{"formula": "aminated monoclinic HfO2(001), with 3.8 bridging NH2 and 3.8 bridging OH per nm²", "case": "etch step *Hf + *NH2 + HF(g) + NH3(g) → *Hf-F + NH3(g) + NH3(g) (HF turning NH2 into NH3, with NH3 as the proton's relay), 1.06 nm² cell", "xc": "HSE06-D3(BJ)//r2SCAN+rVV10", "remark": "not checked against measurements; a better way to the gas may need less; the surface is metastable, as it has a lower form", "desorption energy (E_des) of both product molecules [eV]": 1.63}